DFT results

compound & system & method & remark & result \\
\hline
1T-HfS$_{2}$-monolayer-supported Mg3 cluster & lowest-energy structure lying parallel to the surface & r2SCAN+rVV10 & - & closest Mg···Mg contact within the cluster 3.21 Å; closest contact with a surface S atom 2.48 Å; sum of the Hirshfeld spin moments of the cluster atoms 0.0 μB; cluster–substrate binding energy excluding the relaxation of the detached cluster (positive = bound) 3.49 eV \\
monolayer MoTe$_{2}$ with an adsorbed Mg_2 cluster & lowest-energy 3D or upright configuration & r2SCAN+rVV10 & - & closest Mg···Mg contact within the cluster 3.07 Å; closest contact with a surface Te atom 3.00 Å; q$_{B}$(cluster) 0.89 e; sum of the Hirshfeld spin moments of the cluster atoms 0.5 μB; cluster–substrate binding energy excluding the relaxation of the detached cluster (positive = bound) 0.73 eV \\
a 5-atom Mg cluster on Si(111), with one CH3 on each top Si atom & lowest flat-lying form & r2SCAN+rVV10 & the flat form may be barely stable, or a saddle & closest Mg···Mg contact within the cluster 3.24 Å; closest contact with a surface H atom 3.29 Å; q$_{B}$(cluster) 0.19 e; sum of the Hirshfeld spin moments of the cluster atoms 0.0 μB; cluster–substrate binding energy excluding the relaxation of the detached cluster (positive = bound) 0.75 eV \\
1T-PtSe$_{2}$-monolayer-supported Mg5 cluster & lowest-energy 3D or upright configuration & r2SCAN+rVV10 & - & closest Mg···Mg contact within the cluster 2.87 Å; closest contact with a surface Se atom 2.53 Å; sum of the Hirshfeld spin moments of the cluster atoms 0.0 μB; cluster–substrate binding energy excluding the relaxation of the detached cluster (positive = bound) 4.48 eV \\
a 5-atom Mg cluster on monolayer MoSe2 & lowest flat-lying form & r2SCAN+rVV10 & - & closest Mg···Mg contact within the cluster 3.05 Å; closest contact with a surface Se atom 2.82 Å; q$_{B}$(cluster) 3.05 e; sum of the Hirshfeld spin moments of the cluster atoms 0.0 μB; cluster–substrate binding energy excluding the relaxation of the detached cluster (positive = bound) 3.02 eV \\
supported Mg_5 cluster on bare TiC(100) & lowest-energy 3D or upright configuration & r2SCAN+rVV10 & - & closest Mg···Mg contact within the cluster 2.86 Å; closest contact with a surface C atom 2.15 Å; sum of the Hirshfeld spin moments of the cluster atoms 0.0 μB; cluster–substrate binding energy excluding the relaxation of the detached cluster (positive = bound) 6.76 eV \\